Calculated properties

* vacant O site near the interface of SiO₂ on 4H-SiC (0001) and (000-1), 2.6 Å into the amorphous SiO2 from interface 2, the C face, (000-1), of 4H-SiC against SiO2, total charge 0, reaction: Si-Si + H2O → Si-OH + H-Si: RPBE (remark: one path at one site in one model; the top is that of the reactants' approach, before the bond breaks; the reactants have a lower arrangement; the bond breaks after this top; not checked against measurements) forward reaction barrier 0.95 eV
* near-interface O vacancy in the Al-doped HfO₂/SiO₂/Si(001) gate stack, 0.8 Å into the amorphous SiO2 from interface 2, the first interface of SiO2 with HfO2, total charge 0, reaction: Si-Si + a free H atom → Si• + H-Si, or a bridge of H: RPBE (remark: one path at one site in one model; may include a change elsewhere in the stack; the start is hardly a minimum; not checked against measurements) forward reaction barrier 0.06 eV, energy of reaction (final minus initial state) -0.73 eV
* a Si dangling bond (backed by two O and one Si) near the interface of SiO2 on Si(111), 1.4 Å into the amorphous SiO2 from interface 1, total charge 0, reaction: Si-H → bare Si + H in a nearby bond: RPBE (remark: one path at one site in one model; the same calculation in HSE06 missed its lab check) forward reaction barrier 3.19 eV
* regular silicon–nitrogen bond near the interface of Si₃N₄ on the polar faces of Al₀.₂₅Ga₀.₇₅N, 1.1 Å into the amorphous Si3N4 from interface 2, the N face, (000-1), of Al0.25Ga0.75N against Si3N4, total charge 0, reaction: among the atoms of Si-N + a free H atom, a step that forms N-H: RPBE (remark: one path at one site in one model; a more direct path may be much lower; an end point may not be fully relaxed; the start is hardly a minimum; the climb out of an intermediate well exceeds this barrier; more than one step, with one saddle converged; no saddle lies above both ends; not checked against measurements) forward reaction barrier 0.00 eV
* interfacial As dangling bond (two Ga and one As back-bond) in Al₂O₃ on As-terminated GaAs(001), 1.2 Å into the GaAs from interface 1, the upper As-terminated (001) face of GaAs against Al2O3, total charge 0, reaction: As-H → bare As + H in a nearby bond: r2SCAN (remark: one path at one site in one model; not checked against measurements) forward reaction barrier 1.03 eV
* a regular Ge-O bond near the interface of GeO2 on Ge(001), 1.4 Å into the amorphous GeO2 from interface 1, total charge 0, reaction: Ge-O + H2 → Ge-H + H-O: HISS (remark: one path at one site in one model; may include a change elsewhere in the stack; not checked against measurements) forward reaction barrier 1.66 eV, E_a,rev 1.97 eV, energy of reaction (final minus initial state) -0.30 eV
* vacant O site near the interface of SiO₂ on both polar faces of Al₀.₂₅Ga₀.₇₅N, 3.0 Å into the amorphous SiO2 from interface 1, the metal face, (0001), of Al0.25Ga0.75N against SiO2, total charge 0, reaction: Si-Si + a free H atom → Si• + H-Si, or a bridge of H: RPBE (remark: one path at one site in one model; not checked against measurements) forward reaction barrier 0.27 eV, E_a,rev 0.96 eV, energy of reaction (final minus initial state) -0.69 eV
* a Si dangling bond (backed by three Si) near the interface of HfO2 on Si(001), 0.6 Å into the Si from interface 1, the upper (001) face of Si against HfO2, total charge 0, reaction: Si-H → bare Si + H on a nearby anion: HSE06 (remark: one path at one site in one model; this method missed its lab check) forward reaction barrier 0.96 eV, E_a,rev 0.07 eV, energy of reaction (final minus initial state) 0.88 eV
* near-interface Si dangling-bond defect (two Ge neighbors, one O neighbor) in HfO₂/SiO₂/strained Si₀.₇₅Ge₀.₂₅(001) (lattice-matched in plane to Si), 0.4 Å into the Si0.75Ge0.25 from interface 4, the lower (001) face of Si0.75Ge0.25 against SiO2, total charge 0, reaction: Si-H + H2S → Si-SH + H2: r2SCAN (remark: one path at one site in one model; not checked against measurements) forward reaction barrier 1.53 eV
* regular Si-N bond near the Si₃N₄/Si(001) interface, 0.5 Å into the Si from interface 1, total charge 0, reaction: among the atoms of Si-N + HF, a step that breaks F-H and forms Si-F and N-H: HISS (remark: one path at one site in one model; a more direct path may be much lower; not checked against measurements) forward reaction barrier 0.60 eV, E_a,rev 0.75 eV
* O vacancy near the o-HfO₂(100)/a-SiO₂ interface, 5.0 Å into the amorphous SiO2 from interface 1, total charge 0, reaction: Si-Si + a free H atom → Si• + H-Si, or a bridge of H: RPBE (remark: one path at one site in one model; an end point may not be fully relaxed; may include a change elsewhere in the stack; the start is hardly a minimum; not checked against measurements) forward reaction barrier 0.04 eV, energy of reaction (final minus initial state) -1.37 eV
* Si DB (SiO2≡Si•) near the SiO₂/strained Si₀.₇₅Ge₀.₂₅(110) interface (Si₀.₇₅Ge₀.₂₅ lattice-matched to Si), 1.4 Å into the amorphous SiO2 from interface 1, total charge -1, reaction: Si-H → H in one of that atom's back bonds: HSE06 (remark: one path at one site in one model; the bonds that change differ from those named; the reactants have a lower arrangement; this method missed its lab check) forward reaction barrier 0.25 eV
* vacant N site near the interface of SiO₂ on both polar faces of GaN, 3.9 Å into the GaN from interface 1, the Ga face, (0001), of GaN against SiO2, total charge +1, reaction: the N vacancy + H2 → 2 H on its cations: HSE06 (remark: one path at one site in one model; the H2 is bound to the site; not checked against measurements) forward reaction barrier 0.10 eV
* •Si≡Si3 defect near the Al₂O₃/Si(001) interface, 0.5 Å into the Si from interface 2, the lower (001) face of Si against Al2O3, total charge 0, reaction: among the atoms of Si-Cl + H2O, a step that breaks Si-Cl, Al-O and O-H and forms Si-O, Al-Cl and O-H: RPBE (remark: one path at one site in one model; a more direct path may be much lower; not checked against measurements) forward reaction barrier 0.48 eV
* O-vacancy defect near the interface between Al₂O₃ and In₀.₅Ga₀.₅As(110), 2.3 Å into the amorphous Al2O3 from interface 1, the upper (110) face of In0.5Ga0.5As against Al2O3, total charge +1, reaction: H in the O vacancy → the vacancy + H on a nearby anion: HSE06 (remark: one path at one site in one model; not checked against measurements) forward reaction barrier 2.10 eV, E_a,rev 1.00 eV, energy of reaction (final minus initial state) 1.10 eV